Simulation summary

PBEsol+DMFT at 600 K with a fixed double counting run on Sc₃VC₄ (Immm), double counting: fixed, bands: pbesol, kelvin: 600 finished: proportion of states on the magnetic ions at the poorer edge of the DMFT band gap, defined as 0 if the gap is absent or set by a broad band = 0.00 %
PBEsol+DMFT at 600 K with a fixed double counting run on NiPtSi₂ (P2₁/m) finished: proportion of states on the magnetic ions at the poorer edge of the DMFT band gap, defined as 0 if the gap is absent or set by a broad band = 0.00 %